[r2SCAN+rVV10] SnInRbCl6 [P312, No. 149], 119Sn nuclear gamma resonance (NGR) spectrum: δ(Sn) relative to CaSnO3 or SnO2 = 4.41 mm/s, tin quadrupole splitting Δ = -0.20 mm/s, V_zz(Sn) = 2.45 ×10²¹ V/m², asymmetry parameter η of the Sn EFG tensor = 0.00